{"formula": "gaseous ZnMe(OSiMe3)", "case": "name: methyl(trimethylsiloxo)zinc", "xc": "ωB97X-D3(BJ)", "Hirshfeld charge on the Zn atom [e]": 0.57, "Hirshfeld charge on the methyl ligand [e]": -0.19, "Hirshfeld charge on the trimethylsiloxo ligand [e]": -0.38}
{"formula": "gaseous ZnMe2(NHMe2)⁺", "case": "doublet, cation of: (dimethylamine)dimethylzinc", "xc": "ωB97X-D3(BJ)", "Hirshfeld charge on the Zn atom [e]": 0.54, "least positive Hirshfeld charge on one methyl ligand [e]": -0.08, "most positive Hirshfeld charge on one methyl ligand [e]": 0.14, "Hirshfeld charge on the dimethylamine ligand [e]": 0.40, "Hirshfeld spin population on the Zn atom": 0.13, "lowest Hirshfeld spin population on one methyl ligand": 0.17}
{"formula": "gaseous Zn(iPr)⁺", "case": "singlet, cation of: isopropylzinc", "xc": "ωB97X-D3(BJ)", "Hirshfeld charge on the Zn atom [e]": 0.72, "Hirshfeld charge on the isopropyl ligand [e]": 0.28}
{"formula": "gaseous ZnEt⁺", "case": "singlet, cation of: ethylzinc", "xc": "ωB97X-D3(BJ)", "Hirshfeld charge on the Zn atom [e]": 0.80, "Hirshfeld charge on the ethyl ligand [e]": 0.21}
{"formula": "gaseous ZnMe(NMe2)", "case": "name: (dimethylamido)(methyl)zinc", "xc": "ωB97X-D3(BJ)", "Hirshfeld charge on the Zn atom [e]": 0.50, "Hirshfeld charge on the methyl ligand [e]": -0.21, "Hirshfeld charge on the dimethylamido ligand [e]": -0.29}
{"formula": "gaseous ZnCl2(SMe2)⁺", "case": "doublet, in loosely held pieces, cation of: dichloro(dimethyl sulfide)zinc", "xc": "ωB97X-D3(BJ)", "Hirshfeld charge on the Zn atom [e]": 0.61, "least positive Hirshfeld charge on one Cl atom [e]": -0.22, "most positive Hirshfeld charge on one Cl atom [e]": -0.18, "Hirshfeld spin population on the Zn atom": 0.01, "lowest Hirshfeld spin population on one Cl atom": 0.00, "highest Hirshfeld spin population on one Cl atom": 0.13}
{"formula": "gaseous ZnMe(OPh)⁻", "case": "doublet, anion of: methyl(phenoxo)zinc", "xc": "ωB97X-D3(BJ)", "Hirshfeld charge on the Zn atom [e]": 0.03, "Hirshfeld charge on the methyl ligand [e]": -0.38, "Hirshfeld charge on the phenoxo ligand [e]": -0.66, "Hirshfeld spin population on the Zn atom": 0.79, "Hirshfeld spin population on the methyl ligand": 0.15, "Hirshfeld spin population on the phenoxo ligand": 0.06}
{"formula": "gaseous ZnMe2(NCMe)", "case": "name: (acetonitrile)dimethylzinc", "xc": "ωB97X-D3(BJ)", "Hirshfeld charge on the Zn atom [e]": 0.43, "Hirshfeld charge on each methyl ligand [e]": -0.28, "Hirshfeld charge on the acetonitrile ligand [e]": 0.13}
{"formula": "gaseous ZnMe(vinyl)⁺", "case": "doublet, cation of: methyl(vinyl)zinc", "xc": "ωB97X-D3(BJ)", "Hirshfeld charge on the Zn atom [e]": 0.64, "Hirshfeld charge on the methyl ligand [e]": -0.05, "Hirshfeld charge on the vinyl ligand [e]": 0.41, "Hirshfeld spin population on the Zn atom": 0.07, "Hirshfeld spin population on the methyl ligand": 0.07, "Hirshfeld spin population on the vinyl ligand": 0.86}
{"formula": "gaseous ZnH(OH)⁺", "case": "doublet, cation of: hydrido(hydroxo)zinc", "xc": "ωB97X-D3(BJ)", "Hirshfeld charge on the Zn atom [e]": 0.72, "Hirshfeld charge on the lone H on the central Zn [e]": -0.03, "Hirshfeld charge on the hydroxo ligand [e]": 0.31, "Hirshfeld spin population on the Zn atom": 0.03, "Hirshfeld spin population on the lone H on the central Zn": -0.01, "Hirshfeld spin population on the hydroxo ligand": 0.97}
{"formula": "gaseous ZnBr2", "case": "name: zinc dibromide", "xc": "ωB97X-D3(BJ)", "Hirshfeld charge on the Zn atom [e]": 0.50, "Hirshfeld charge on each Br atom [e]": -0.25}
{"formula": "gaseous Zn(OEt)2", "case": "name: diethoxozinc", "xc": "ωB97X-D3(BJ)", "Hirshfeld charge on the Zn atom [e]": 0.61, "Hirshfeld charge on each ethoxo ligand [e]": -0.31}
{"formula": "gaseous ZnCl(StBu)⁻", "case": "doublet, anion of: (tert-butanethiolato)chlorozinc", "xc": "ωB97X-D3(BJ)", "Hirshfeld charge on the Zn atom [e]": 0.01, "Hirshfeld charge on the Cl atom [e]": -0.47, "Hirshfeld charge on the tert-butanethiolato ligand [e]": -0.54, "Hirshfeld spin population on the Zn atom": 0.79, "Hirshfeld spin population on the Cl atom": 0.08, "Hirshfeld spin population on the tert-butanethiolato ligand": 0.13}
{"formula": "gaseous ZnMe2(NHMe2)", "case": "name: (dimethylamine)dimethylzinc", "xc": "ωB97X-D3(BJ)", "Hirshfeld charge on the Zn atom [e]": 0.41, "Hirshfeld charge on each methyl ligand [e]": -0.29, "Hirshfeld charge on the dimethylamine ligand [e]": 0.18}
{"formula": "gaseous ZnClBr⁺", "case": "doublet, cation of: bromochlorozinc", "xc": "ωB97X-D3(BJ)", "Hirshfeld charge on the Zn atom [e]": 0.69, "Hirshfeld charge on the Cl atom [e]": -0.14, "Hirshfeld charge on the Br atom [e]": 0.45, "Hirshfeld spin population on the Zn atom": 0.03, "Hirshfeld spin population on the Cl atom": 0.01, "Hirshfeld spin population on the Br atom": 0.96}
{"formula": "gaseous Zn(OMe)2⁺", "case": "doublet, cation of: dimethoxozinc", "xc": "ωB97X-D3(BJ)", "Hirshfeld charge on the Zn atom [e]": 0.81, "least positive Hirshfeld charge on one methoxo ligand [e]": -0.18, "most positive Hirshfeld charge on one methoxo ligand [e]": 0.36, "Hirshfeld spin population on the Zn atom": 0.02, "lowest Hirshfeld spin population on one methoxo ligand": 0.03, "highest Hirshfeld spin population on one methoxo ligand": 0.95}